amorphous indium zinc oxide with an atomic In:Zn ratio of 1:2, O atom (of a hydroxyl; neighbours Zn at 2.05 Å (which has 5 O), In at 2.17 Å (6 O), Zn at 2.38 Å (5 O); H at 0.966 Å; 0.97 Å from the defect) at interstitial H (charge -1; as a hydroxyl; nearest metals Zn at 2.5 Å, In at 2.8 Å, Zn at 2.9 Å, Zn at 3.1 Å and In at 3.1 Å); r2SCAN ΔSCF (remark: a learned potential made the glass; it may ionize in a larger cell; metals trap two of the electrons, and in HSE06 such forms are almost never as stable as charge +1; without the cell's charged background, about 0.2 eV higher per unit of positive charge); O 1s BE shift vs. mean O BE of the defect-free film 1.24 eV
α-cristobalite SiO₂(101) with 4.9 Si-H groups per nm², O atom (in C2H5O2; bonded to C, and to Si of the surface) of reacted acetic acid (turned into C2H5O2 (with H from the slab, on Si)), 0.61 nm⁻² coverage; PBEsol ΔSCF on r2SCAN+rVV10 geometries (remark: not checked against measurements; other products may be lower); O 1s binding energy minus that of O bonded to C in gaseous AcOH -0.64 eV
amorphous gallium zinc oxide with an atomic Ga:Zn ratio of 5:1, O atom (neighbours Ga at 1.86 Å (which has 4 O), Ga at 1.89 Å (3 O), Ga at 2.15 Å (5 O); 3.18 Å from the defect) at an O vacancy holding one H (charge -1; as H on metal; the missing O was bonded to 3 Ga and 1 Zn; nearest metals Ga at 1.6 Å, Ga at 1.7 Å, Ga at 2.3 Å, Zn at 2.6 Å and Ga at 3.4 Å); HSE06 ΔSCF on r2SCAN geometries (remark: not checked against measurements; a learned potential made the glass; metals trap two of the electrons; without the cell's charged background, about 0.2 eV higher per unit of positive charge); O 1s BE shift vs. mean O BE of the defect-free film -0.92 eV
amorphous indium gallium oxide with an atomic In:Ga ratio of 1:5, O atom (neighbours Ga at 1.83 Å (which has 4 O), Ga at 1.92 Å (3 O), In at 2.14 Å (6 O); 3.02 Å from the defect) at an O vacancy holding one H (charge -1; as H on metal; the missing O was bonded to 1 In and 2 Ga; nearest metals Ga at 1.3 Å, Ga at 1.8 Å, In at 2.4 Å, Ga at 3.1 Å and Ga at 3.6 Å); LAK ΔSCF on r2SCAN geometries (remark: not checked against measurements; a learned potential made the glass; the structure isn't a minimum in HSE06; it may ionize in a larger cell; metals trap two of the electrons, and in HSE06 such forms are almost never as stable as charge +1; without the cell's charged background, about 0.2 eV higher per unit of positive charge); O 1s BE shift vs. mean O BE of the defect-free film -1.09 eV
amorphous indium zinc oxide with an atomic In:Zn ratio of 5:1, O atom (of a hydroxyl; neighbours Zn at 1.91 Å (which has 3 O), Zn at 1.96 Å (4 O); H at 1.000 Å; 1.0 Å from the defect) at interstitial H (charge -1; as a hydroxyl; nearest metals Zn at 2.4 Å, Zn at 2.4 Å, Zn at 2.5 Å, In at 2.5 Å and In at 3.1 Å); r2SCAN ΔSCF (remark: a learned potential made the glass; metals trap two of the electrons, and in HSE06 such forms are almost never as stable as charge +1; includes a lasting rearrangement of the glass; without the cell's charged background, about 0.2 eV higher per unit of positive charge); O 1s BE shift vs. mean O BE of the defect-free film 0.67 eV
monolayer WSe₂ capped with amorphous Al₂O₃, O atom (bonded to 1 H at 0.97 Å and 2 Al at 1.78 to 2.04 Å; 0.0 Å from the defect's centre; 1.7 Å into the amorphous Al2O3 from the interface) at an O dangling bond (backed by one Al) (charge -1; 1.7 Å into the amorphous Al2O3 from the interface) in a stack; PBEsol ΔSCF on HSE06+D3(BJ) geometries (remark: atoms' shifts narrowly missed their lab check; one small model of the interface; includes a wider rearrangement of the stack; a bond of the stack has broken; the defect has rebonded away from its first site); core-level shift (CLS) of O 1s from its mean binding energy inside the pristine (defect-free) amorphous Al₂O₃ -0.02 eV; oxygen 1s chemical shift excluding final-state screening, referred to the average photoemission line inside the amorphous Al₂O₃ film without the defect -0.18 eV; final-state contribution to the O 1s core-level shift relative to the mean line inside defect-free amorphous Al₂O₃ 0.16 eV
amorphous In-Ga oxide (In:Ga = 1:2), O atom (neighbours Ga at 1.86 Å (which has 4 O), Ga at 1.89 Å (5 O), In at 2.10 Å (5 O); 2.72 Å from the defect) at an O vacancy (charge 0; the missing O was bonded to 2 Ga; nearest metals Ga at 1.6 Å, Ga at 1.7 Å, Ga at 2.6 Å, In at 3.3 Å and In at 3.5 Å); LAK ΔSCF on r2SCAN geometries (remark: not checked against measurements; a learned potential made the glass); O 1s BE shift vs. mean O BE of the defect-free film 0.12 eV
amorphous Ga-Zn oxide (Ga:Zn = 1:1), O atom (neighbours Zn at 1.94 Å (which has 4 O), Ga at 1.98 Å (6 O), Zn at 2.07 Å (5 O), Ga at 2.11 Å (5 O); 2.52 Å from the defect) at interstitial H (charge -1; as H on metal; nearest metals Ga at 1.6 Å, Zn at 2.1 Å, Ga at 2.9 Å, Zn at 3.0 Å and Zn at 3.3 Å); r2SCAN ΔSCF (remark: not checked against measurements; a learned potential made the glass; usually not the lowest form at this charge; without the cell's charged background, about 0.2 eV higher per unit of positive charge); O 1s BE shift vs. mean O BE of the defect-free film -0.82 eV